HSE06 gives La2Au6Al in P-3m1 (remark: doubtful) a near-Fermi-level density of states (DOS, window half-width ≈ 0.2 eV) of 0.349 states/eV per atom.
r²SCAN predicts that AuGeBi in P3m1 has a near-Fermi-level density of states (DOS, window half-width ≈ 0.2 eV) of 0.401 states/eV per atom and a Fermi-surface average of v<sub>F</sub> of 9.015 10⁵ m/s.
r2SCAN-L gives Ta6FeSb2 in P-62m a near-Fermi-level density of states (DOS, window half-width ≈ 0.2 eV) of 0.602 states/eV per atom.
PBEsol predicts that Al5 Co1 Nb1 Ti3 in P4mm (-2% uniaxial strain along [001]) has a near-Fermi-level density of states (DOS, window half-width ≈ 0.2 eV) of 0.759 states/eV per atom, a strain-induced change in total energy of 3.103 meV per atom and a σ (uniaxial, tension positive) of -2.915 GPa.
PBEsol predicts that W2IrCo2Si4 in P3m1 has a near-Fermi-level density of states (DOS, window half-width ≈ 0.2 eV) of 0.586 states/eV per atom, a G<sub>H</sub> of 81.24 GPa, an isotropic Young's modulus in the Voigt–Reuss–Hill (VRH) scheme of 216.6 GPa, a C11 of 331.1 GPa, a C12 of 168.7 GPa and a C13 of 151.7 GPa.
r²SCAN gives Cu1 N1 S1 Ti1 in R-3m a near-Fermi-level density of states (DOS, window half-width ≈ 0.2 eV) of 0.141 states/eV per atom.
LDA predicts that Mn2CoNi in Cmmm has a near-Fermi-level density of states (DOS, window half-width ≈ 0.2 eV) of 1.676 states/eV per atom, a Fermi-surface average of v<sub>F</sub> of 2.269 10⁵ m/s, a spin polarization around the Fermi energy of 5.60 % and a maximum site-projected spin moment of 0.480 μ_B.
PBEsol predicts that Mn4 Mo1 Ti1 in F-43m (+1.6% biaxial strain in the (001) plane) (remark: doubtful: the average over energy may be far from the value at the Fermi level itself, and can even change the other way) has a near-Fermi-level density of states (DOS, window half-width ≈ 0.2 eV) of 1.592 states/eV per atom.